First-principles data

crystal	space group	case	method	remark	result
trigonal ordered W₀.₂₅Mo₀.₇₅Se₀.₂₅Te₁.₇₅	P3m1, no. 156	-	HSE06@PBE	-	computed band gap 0.95 eV
cubic CuZnCr₄O₈	F4̄3m, no. 216	-	PBE+U	-	a-axis lattice constant 8.472 Å
rhombohedral GaBSb₂	R3m, no. 160	-	PET-MAD-S 1.6 (machine-learned potential)	without LO-TO splitting	highest optical phonon frequency at Γ 545 cm^-1
tetragonal barium indium niobate (Ba₂InNbO₆)	P4/mmm, no. 123	-1% biaxial strain parallel to (001)	vdW-DF2	-	computed band gap 0.26 eV
rhombohedral Sb₂MnFeO₆	R3, no. 146	-	PET-OMat-S (machine-learned potential)	not the ground state	atomic volume 13.6 Å^3/atom
cubic InPb	Pm3̄m, no. 221	-	SCAN	-	average DOS within approximately ±0.2 eV of the Fermi level 0.478 states/eV per atom; Fermi velocity averaged over the Fermi surface 13.40 10⁵ m/s
monoclinic ordered Hf₀.₅Ti₀.₅O₂	Pc, no. 7	-0.5% biaxial strain parallel to (010)	PET-OMat-S (machine-learned potential)	-	E_strain 0.698 meV atom⁻¹; mean biaxial stress (tension positive) -2.071 GPa
LiAgIn2Se4	I-4	-	DFT-PBEsol	-	E_f -0.61 eV/atom
orthorhombic ZrFe₆Si₆	Cmmm, no. 65	+2.25% [11̄00] uniaxial strain, lateral dimensions fixed	DFT-PBE	doubtful	net spin moment 0.00 μ_B/atom
hexagonal close-packed iridium	-	under 10 GPa pressure	DFT (r2SCAN)	doubtful	Fermi velocity averaged over the Fermi surface 5.599 10⁵ m/s
orthorhombic ordered SnSe₀.₅Te₀.₅	Amm2, no. 38	+3% biaxial strain parallel to (001)	DFT (LDA)	-	atomic volume 29.3 Å^3/atom
monoclinic In₂GeSiO₇	Cm, no. 8	-1.2% biaxial strain parallel to (010)	DFT-PBE	-	me* 0.29 m0